amorphous Ga2O3, O atom (bonded to 3 Ga at 1.86 to 1.98 Å), defect-free, quenched sample 6 by r2SCAN (remark: such values missed their lab check; a learned potential made the glass) → C_Q (e²qQ/h) of ¹⁷O 5.82 MHz, EFG asymmetry parameter η 0.14
a-InGaO (In:Ga = 1:5), O atom (bonded to 3 Ga; 3.91 Å from the defect) at interstitial H (charge +1; as a hydroxyl; nearest metals Ga at 2.4 Å, In at 2.6 Å, Ga at 2.7 Å, Ga at 2.9 Å and Ga at 3.0 Å) by LAK on r²SCAN geometries (remark: such values missed their lab check; a learned potential made the glass) → C_Q (e²qQ/h) of ¹⁷O 6.04 MHz
a-InGaO (In:Ga = 3:1), O atom (bonded to 4 In at 2.10 to 2.44 Å), pristine structure from quench run 7 by HSE06 on r²SCAN geometries (remark: such values missed their lab check; a learned potential made the glass) → C_Q (e²qQ/h) of ¹⁷O 2.99 MHz
amorphous multicomponent oxide with In, Ga and Zn cations in a mole ratio of 3:2:1, O atom (bonded to 3 In and 1 Ga; 2.82 Å from the defect) at interstitial H (charge -1; as H on metal; nearest metals Ga at 1.5 Å, In at 2.3 Å, Ga at 3.4 Å, Ga at 3.7 Å and Zn at 3.8 Å) by r2SCAN (remark: such values missed their lab check; a learned potential made the glass; usually not the lowest form at this charge; includes a lasting rearrangement of the glass) → C_Q (e²qQ/h) of ¹⁷O 3.48 MHz, EFG asymmetry parameter η 0.87
amorphous In-Ga-Zn oxide (In:Ga:Zn = 1:2:1), O atom (of a hydroxyl; neighbours Ga at 1.88 Å (which has 5 O), Ga at 1.98 Å (5 O); H at 0.969 Å; 0.97 Å from the defect) at interstitial H (charge -1; as a hydroxyl; nearest metals Ga at 2.3 Å, Ga at 2.3 Å, Zn at 2.8 Å, Zn at 3.0 Å and In at 3.0 Å) by HSE06 on r²SCAN geometries (remark: such values missed their lab check; a learned potential made the glass; metals trap two of the electrons, and in HSE06 such forms are almost never as stable as charge +1; includes a lasting rearrangement of the glass; the sign means little, as η is near 1) → C_Q (e²qQ/h) of ¹⁷O 6.75 MHz, EFG asymmetry parameter η 0.83
amorphous multicomponent oxide with In, Ga and Zn cations in a mole ratio of 1:1:4, O atom (bonded to 1 In and 3 Zn; 2.78 Å from the defect) at an O vacancy (charge +2; the missing O was bonded to 1 In and 3 Zn; nearest metals Zn at 1.8 Å, Zn at 2.0 Å, Zn at 2.2 Å, In at 2.4 Å and Ga at 3.5 Å) by LAK on r²SCAN geometries (remark: such values missed their lab check; a learned potential made the glass) → C_Q (e²qQ/h) of ¹⁷O 3.45 MHz
amorphous multicomponent oxide with In, Ga and Zn cations in a mole ratio of 1:3:2, O atom (bonded to 1 In and 2 Ga; 3.36 Å from the defect) at an O vacancy with one H 3.8 Å away (charge -1; as H on metal; the missing O was bonded to 3 Ga; the metals nearest to the vacant site are Ga at 1.4 Å, In at 2.1 Å, Zn at 2.4 Å, Ga at 3.3 Å and Ga at 3.4 Å) by HSE06 on r²SCAN geometries (remark: such values missed their lab check; a learned potential made the glass; metals trap two of the electrons, and in HSE06 such forms are almost never as stable as charge +1) → C_Q (e²qQ/h) of ¹⁷O 5.78 MHz
amorphous multicomponent oxide with In, Ga and Zn cations in a mole ratio of 3:1:1, O atom (bonded to 3 In at 2.06 to 2.16 Å), pristine structure from quench run 6 by HSE06 on r²SCAN geometries (remark: such values missed their lab check; a learned potential made the glass; the sign means little, as η is near 1) → C_Q (e²qQ/h) of ¹⁷O 4.37 MHz
non-crystalline In₂O₃, O atom (bonded to 3 In; 2.70 Å from the defect) at an O vacancy holding one H (charge +1; as H on metal; the missing O was bonded to 4 In; nearest metals In at 2.2 Å, In at 2.3 Å, In at 2.3 Å, In at 2.6 Å and In at 3.9 Å) by r2SCAN (remark: such values missed their lab check; a learned potential made the glass) → C_Q (e²qQ/h) of ¹⁷O 3.69 MHz, EFG asymmetry parameter η 0.81
a-GaZnO (Ga:Zn = 2:1), O atom (neighbours Ga at 1.88 Å (which has 4 O), Ga at 1.88 Å (4 O), Ga at 2.03 Å (5 O); 3.34 Å from the defect) at an O vacancy (charge 0; the missing O was bonded to 2 Ga and 2 Zn; nearest metals Zn at 2.1 Å, Ga at 2.2 Å, Ga at 2.2 Å, Zn at 2.3 Å and Ga at 3.5 Å) by r2SCAN (remark: such values missed their lab check; a learned potential made the glass) → C_Q (e²qQ/h) of ¹⁷O 5.64 MHz, EFG asymmetry parameter η 0.12
amorphous In-Ga-Zn oxide (In:Ga:Zn = 2:1:3), O atom (bonded to 2 In and 2 Zn; 3.60 Å from the defect) at an O vacancy holding one H (charge +1; as H on metal; the missing O was bonded to 3 In and 1 Zn; nearest metals In at 2.0 Å, In at 2.1 Å, Zn at 2.5 Å, In at 2.6 Å and Zn at 3.2 Å) by r2SCAN (remark: such values missed their lab check; a learned potential made the glass) → C_Q (e²qQ/h) of ¹⁷O -1.51 MHz, EFG asymmetry parameter η 0.53
amorphous multicomponent oxide with In, Ga and Zn cations in a mole ratio of 1:4:1, O atom (bonded to 1 In and 2 Ga; 2.55 Å from the defect) at an O vacancy holding one H (charge -1; as H on metal; the missing O was bonded to 3 Ga; nearest metals Ga at 1.7 Å, Ga at 1.7 Å, Ga at 1.7 Å, Ga at 3.5 Å and Ga at 3.7 Å) by r2SCAN (remark: such values missed their lab check; a learned potential made the glass; metals trap two of the electrons, and in HSE06 such forms are almost never as stable as charge +1) → C_Q (e²qQ/h) of ¹⁷O 6.43 MHz, EFG asymmetry parameter η 0.25